Calculated properties

Within r2SCAN, Ti2PtN (Cmcm) is found to have a cell volume per atom of 13 A^3/atom.
Within r2SCAN, Ca2MoO4 (Pbca) is found to have a largest local moment of 0.93 Bohr magnetons, a magnetization of 0.00 T and a ferromagnetic stabilization energy relative to the lowest competing magnetic order of -17 meV per magnetic atom.